* alpha-quartz SiO2 (P3221), P on Si's site next to a vacancy of O, charge -1, C1 symmetry, local vibrational mode: the 2nd highest of 2, mostly of atoms other than the defect's P, in a phonon gap: RPBE at r²SCAN's lattice (remark: its lab check passed, but had no case like this; may lie within the host's longitudinal optical band) harmonic wavenumber 870 cm-1
* β-Si3N4(0001) (NH2: 6.0 nm⁻², NH: 6.0 nm⁻²), band of the rock of NH2 bonded to Si (7 modes per cell) at the reacting site before the step N-H* + MoF6 → N-MoF5* + HF, 1.5 nm² surface cell: r²SCAN+rVV10 (remark: such values missed their lab check in r2SCAN+rVV10) harmonic wavenumber (intensity-weighted mean) 871 cm-1, harmonic wavenumber with D in place of H 685 cm-1
* 4H-silicon carbide, C_Si–O_i pair, 4H polytype, charge 0, C1 symmetry, local vibrational mode: the 3rd highest of 6, mostly of atoms other than the defect's O and C, in a phonon gap: r²SCAN (remark: its lab check passed, but had no case like this) harmonic wavenumber 702 cm-1
* baddeleyite-type hafnia, H_i, charge -1, C1 symmetry, local vibrational mode: the 2nd highest of 3: RPBE at r²SCAN's lattice harmonic wavenumber 1374 cm-1
* gallium(III) nitride (GaN), P_Ga, charge +2, C3v symmetry, local vibrational mode: the 2nd highest of 5, mainly a stretch of N-P, degenerate: r²SCAN harmonic wavenumber 794 cm-1, harmonic wavenumber (¹⁵N in place of ¹⁴N at an N 1.70 Å from the defect's P) 779 cm-1
* cubic diamond (carbon), N_C–H_i pair, charge 0, C3v symmetry, local vibrational mode: the highest of 2, mainly a stretch of C-H: r²SCAN harmonic wavenumber 3359 cm-1, harmonic wavenumber (D in place of the defect's H) 2450 cm-1, harmonic wavenumber (¹³C in place of ¹²C at a C 1.04 Å from the defect's H) 3352 cm-1
* silicon (Si), Te_Si–O_i pair, charge +2, C1 but nearly Cs symmetry, local vibrational mode: the 2nd highest of 2, mostly of atoms other than the defect's O: PBEsol at r²SCAN's lattice harmonic wavenumber (64-site cell, one k-point) 622 cm-1
* gaseous YOBr⁻, doublet, anion of: bromooxoyttrium: ωB97X-D3(BJ) harmonic wavenumber (mode 1 of 3 in ascending order) 123 cm-1, harmonic wavenumber (mode 2 of 3 in ascending order) 220 cm-1, harmonic wavenumber (mode 3 of 3 in ascending order) 816 cm-1